DFT results

[hybrid DFT (HSE06)] wurtzite GaN (space group P6_3mc), Re_Ga, charge +3, spin 1/2, about Cs symmetry, nucleus: Ga with 4 N at 1.91 to 2.05 Å, 3.28 Å from the atom with the most spin, mean of 4 alike: nuclear quadrupole coupling constant (NQCC) of gallium-69 = 39.7 MHz, EFG asymmetry parameter η = 0.18, integrated spin magnetization in the atom's Voronoi volume = 0.011 electrons, s contribution to the site's PAW-sphere spin magnetisation = 0.003 electrons, spin-up minus spin-down p occupation in the atom's PAW sphere = 0.009 electrons, atomic d spin population ρd (PAW sphere) = 0.001 electrons